* LaPt3As [No. 129]: DFT (r2SCAN) (remark: metallic, and in good metals electrons carry most of the heat) bulk-to-shear modulus ratio 2.52, longitudinal speed of sound 4.13 km/s, transverse sound velocity 2.10 km/s, mean acoustic wave velocity 2.36 km/s, Debye characteristic temperature 261 K, minimum lattice contribution to the thermal conductivity 0.64 W/m·K
* Sc4CTe2Se [No. 10]: DFT (r2SCAN) (remark: metallic, and in good metals electrons carry most of the heat) bulk-to-shear modulus ratio 1.51, longitudinal speed of sound 5.55 km/s, transverse sound velocity 3.29 km/s, mean acoustic wave velocity 3.64 km/s, Debye characteristic temperature 395 K, minimum lattice contribution to the thermal conductivity 0.89 W/m·K
* Y4Ru2Pd [No. 166]: DFT (r2SCAN) (remark: metallic, and in good metals electrons carry most of the heat) bulk-to-shear modulus ratio 2.98, longitudinal speed of sound 4.32 km/s, transverse sound velocity 2.08 km/s, mean acoustic wave velocity 2.34 km/s, Debye characteristic temperature 246 K, minimum lattice contribution to the thermal conductivity 0.59 W/m·K
* Cs2Hg3I8 [No. 8]: r2SCAN+rVV10 bulk-to-shear modulus ratio 2.18, longitudinal speed of sound 1.73 km/s, transverse sound velocity 0.93 km/s, mean acoustic wave velocity 1.03 km/s, Debye characteristic temperature 87 K, minimum lattice contribution to the thermal conductivity 0.16 W/m·K
* C4H12AlF5N10 [Fdd2]: r2SCAN+rVV10 bulk-to-shear modulus ratio 2.83, longitudinal speed of sound 5.24 km/s, transverse sound velocity 2.57 km/s, mean acoustic wave velocity 2.89 km/s, Debye characteristic temperature 419 K, minimum lattice contribution to the thermal conductivity 1.4 W/m·K
* strontium hafnium oxide [No. 127]: DFT (r2SCAN) bulk-to-shear modulus ratio 1.55, longitudinal speed of sound 6.34 km/s, transverse sound velocity 3.73 km/s, mean acoustic wave velocity 4.14 km/s, Debye characteristic temperature 515 K, minimum lattice contribution to the thermal conductivity 1.3 W/m·K; vs experiment: SrHfO3 (orthorhombic perovskite, Pnma): longitudinal speed of sound 6118 m/s (ceramic, 298 K, 91% dense, ultrasonic pulse-echo), transverse speed of sound 3531 m/s (ceramic, 298 K, 91% dense, ultrasonic pulse-echo), Debye temperature 490 K (ceramic, from elastic constants, 91% dense, ultrasonic pulse-echo)
* BaPdMoO6 [No. 149]: DFT (r2SCAN) bulk-to-shear modulus ratio 2.69, longitudinal speed of sound 5.17 km/s, transverse sound velocity 2.58 km/s, mean acoustic wave velocity 2.89 km/s, Debye characteristic temperature 348 K, minimum lattice contribution to the thermal conductivity 0.94 W/m·K
* Ba2Cu2USe5 [No. 12]: r2SCAN+rVV10 bulk-to-shear modulus ratio 1.86, longitudinal speed of sound 3.62 km/s, transverse sound velocity 2.03 km/s, mean acoustic wave velocity 2.26 km/s, Debye characteristic temperature 227 K, minimum lattice contribution to the thermal conductivity 0.49 W/m·K
* Pd6GaBi [P4/mmm]: DFT (r2SCAN) (remark: metallic, and in good metals electrons carry most of the heat) bulk-to-shear modulus ratio 3.28, longitudinal speed of sound 4.32 km/s, transverse sound velocity 2.01 km/s, mean acoustic wave velocity 2.27 km/s, Debye characteristic temperature 268 K, minimum lattice contribution to the thermal conductivity 0.73 W/m·K
* TiTa2Se4 [No. 12]: DFT (r2SCAN) (remark: metallic, and in good metals electrons carry most of the heat) bulk-to-shear modulus ratio 1.71, longitudinal speed of sound 4.37 km/s, transverse sound velocity 2.50 km/s, mean acoustic wave velocity 2.78 km/s, Debye characteristic temperature 305 K, minimum lattice contribution to the thermal conductivity 0.71 W/m·K
* YPd9Bi2 [No. 123]: DFT (r2SCAN) (remark: metallic, and in good metals electrons carry most of the heat) bulk-to-shear modulus ratio 2.97, longitudinal speed of sound 4.15 km/s, transverse sound velocity 2.00 km/s, mean acoustic wave velocity 2.25 km/s, Debye characteristic temperature 260 K, minimum lattice contribution to the thermal conductivity 0.68 W/m·K
* ZrIrAl [No. 62]: DFT (r2SCAN) (remark: metallic, and in good metals electrons carry most of the heat) bulk-to-shear modulus ratio 4.23, longitudinal speed of sound 4.75 km/s, transverse sound velocity 2.01 km/s, mean acoustic wave velocity 2.27 km/s, Debye characteristic temperature 262 K, minimum lattice contribution to the thermal conductivity 0.73 W/m·K
* Rh2Cu [No. 164]: DFT (r2SCAN) (remark: metallic, and in good metals electrons carry most of the heat) bulk-to-shear modulus ratio 2.13, longitudinal speed of sound 5.80 km/s, transverse sound velocity 3.11 km/s, mean acoustic wave velocity 3.48 km/s, Debye characteristic temperature 439 K, minimum lattice contribution to the thermal conductivity 1.2 W/m·K
* AgInGeSe4 [I-4]: r2SCAN+rVV10 bulk-to-shear modulus ratio 2.03, longitudinal speed of sound 3.32 km/s, transverse sound velocity 1.81 km/s, mean acoustic wave velocity 2.02 km/s, Debye characteristic temperature 203 K, minimum lattice contribution to the thermal conductivity 0.44 W/m·K
* CaPO3 [P21/c]: DFT (r2SCAN) bulk-to-shear modulus ratio 1.64, longitudinal speed of sound 4.90 km/s, transverse sound velocity 2.84 km/s, mean acoustic wave velocity 3.15 km/s, Debye characteristic temperature 378 K, minimum lattice contribution to the thermal conductivity 0.95 W/m·K
* Y5Al4 [No. 12]: DFT (r2SCAN) (remark: metallic, and in good metals electrons carry most of the heat) bulk-to-shear modulus ratio 1.63, longitudinal speed of sound 5.31 km/s, transverse sound velocity 3.08 km/s, mean acoustic wave velocity 3.42 km/s, Debye characteristic temperature 343 K, minimum lattice contribution to the thermal conductivity 0.72 W/m·K
* MgRh2Ga [No. 123]: DFT (r2SCAN) (remark: metallic, and in good metals electrons carry most of the heat) bulk-to-shear modulus ratio 1.90, longitudinal speed of sound 5.74 km/s, transverse sound velocity 3.19 km/s, mean acoustic wave velocity 3.55 km/s, Debye characteristic temperature 440 K, minimum lattice contribution to the thermal conductivity 1.2 W/m·K
* Ba2SrAl2Si2 [No. 71]: DFT (r2SCAN) (remark: metallic, and in good metals electrons carry most of the heat) bulk-to-shear modulus ratio 1.53, longitudinal speed of sound 4.34 km/s, transverse sound velocity 2.57 km/s, mean acoustic wave velocity 2.84 km/s, Debye characteristic temperature 272 K, minimum lattice contribution to the thermal conductivity 0.54 W/m·K
* TiMnFe2Ir2Al2 [No. 5]: DFT (r2SCAN) (remark: metallic, and in good metals electrons carry most of the heat) bulk-to-shear modulus ratio 2.26, longitudinal speed of sound 5.09 km/s, transverse sound velocity 2.69 km/s, mean acoustic wave velocity 3.00 km/s, Debye characteristic temperature 377 K, minimum lattice contribution to the thermal conductivity 1.0 W/m·K
* Cu15ZnAl4 [No. 123]: DFT (r2SCAN) (remark: metallic, and in good metals electrons carry most of the heat) bulk-to-shear modulus ratio 3.10, longitudinal speed of sound 5.26 km/s, transverse sound velocity 2.50 km/s, mean acoustic wave velocity 2.81 km/s, Debye characteristic temperature 365 K, minimum lattice contribution to the thermal conductivity 1.1 W/m·K
* C4H12Cl2FeO4 [No. 14]: r2SCAN+rVV10 bulk-to-shear modulus ratio 1.75, longitudinal speed of sound 4.06 km/s, transverse sound velocity 2.31 km/s, mean acoustic wave velocity 2.57 km/s, Debye characteristic temperature 361 K, minimum lattice contribution to the thermal conductivity 1.1 W/m·K
* ScIr2SiB [No. 107]: DFT (r2SCAN) (remark: metallic, and in good metals electrons carry most of the heat) bulk-to-shear modulus ratio 1.82, longitudinal speed of sound 5.82 km/s, transverse sound velocity 3.28 km/s, mean acoustic wave velocity 3.65 km/s, Debye characteristic temperature 453 K, minimum lattice contribution to the thermal conductivity 1.2 W/m·K
* Ag2ZnAl3 [P63/mmc]: DFT (r2SCAN) (remark: metallic, and in good metals electrons carry most of the heat) bulk-to-shear modulus ratio 3.81, longitudinal speed of sound 4.58 km/s, transverse sound velocity 2.02 km/s, mean acoustic wave velocity 2.28 km/s, Debye characteristic temperature 269 K, minimum lattice contribution to the thermal conductivity 0.75 W/m·K
* RuRh3Zn2 [No. 123]: DFT (r2SCAN) (remark: metallic, and in good metals electrons carry most of the heat) bulk-to-shear modulus ratio 2.23, longitudinal speed of sound 5.67 km/s, transverse sound velocity 3.01 km/s, mean acoustic wave velocity 3.36 km/s, Debye characteristic temperature 421 K, minimum lattice contribution to the thermal conductivity 1.2 W/m·K
* Ho4FeGa12 [No. 229]: DFT (r2SCAN) (remark: metallic, and in good metals electrons carry most of the heat) bulk-to-shear modulus ratio 1.52, longitudinal speed of sound 4.37 km/s, transverse sound velocity 2.59 km/s, mean acoustic wave velocity 2.86 km/s, Debye characteristic temperature 325 K, minimum lattice contribution to the thermal conductivity 0.77 W/m·K
* Ba2Mn2S5 [No. 123]: DFT (r2SCAN) (remark: metallic, and in good metals electrons carry most of the heat) bulk-to-shear modulus ratio 2.90, longitudinal speed of sound 4.34 km/s, transverse sound velocity 2.11 km/s, mean acoustic wave velocity 2.37 km/s, Debye characteristic temperature 244 K, minimum lattice contribution to the thermal conductivity 0.57 W/m·K
* BaCoRuO6 [No. 149]: r2SCAN+U bulk-to-shear modulus ratio 2.53, longitudinal speed of sound 5.44 km/s, transverse sound velocity 2.76 km/s, mean acoustic wave velocity 3.10 km/s, Debye characteristic temperature 384 K, minimum lattice contribution to the thermal conductivity 1.1 W/m·K
* NpCu4Al8 [I4/mmm]: DFT (r2SCAN) (remark: metallic, and in good metals electrons carry most of the heat) bulk-to-shear modulus ratio 1.47, longitudinal speed of sound 6.04 km/s, transverse sound velocity 3.61 km/s, mean acoustic wave velocity 3.99 km/s, Debye characteristic temperature 482 K, minimum lattice contribution to the thermal conductivity 1.2 W/m·K
* FeCoAlGe [F-43m]: DFT (r2SCAN) (remark: metallic, and in good metals electrons carry most of the heat) bulk-to-shear modulus ratio 1.59, longitudinal speed of sound 6.39 km/s, transverse sound velocity 3.74 km/s, mean acoustic wave velocity 4.15 km/s, Debye characteristic temperature 547 K, minimum lattice contribution to the thermal conductivity 1.5 W/m·K
* Ca2Ir3PdGe4 [No. 115]: DFT (r2SCAN) (remark: metallic, and in good metals electrons carry most of the heat) bulk-to-shear modulus ratio 4.46, longitudinal speed of sound 4.27 km/s, transverse sound velocity 1.77 km/s, mean acoustic wave velocity 2.01 km/s, Debye characteristic temperature 227 K, minimum lattice contribution to the thermal conductivity 0.63 W/m·K
* ordered SrAg2Ga1.5Al0.5 [No. 115]: DFT (r2SCAN) (remark: metallic, and in good metals electrons carry most of the heat) bulk-to-shear modulus ratio 2.56, longitudinal speed of sound 3.84 km/s, transverse sound velocity 1.94 km/s, mean acoustic wave velocity 2.18 km/s, Debye characteristic temperature 232 K, minimum lattice contribution to the thermal conductivity 0.55 W/m·K
* ZrCoIr2 [No. 123]: DFT (r2SCAN) (remark: metallic, and in good metals electrons carry most of the heat) bulk-to-shear modulus ratio 2.28, longitudinal speed of sound 4.91 km/s, transverse sound velocity 2.58 km/s, mean acoustic wave velocity 2.89 km/s, Debye characteristic temperature 349 K, minimum lattice contribution to the thermal conductivity 0.92 W/m·K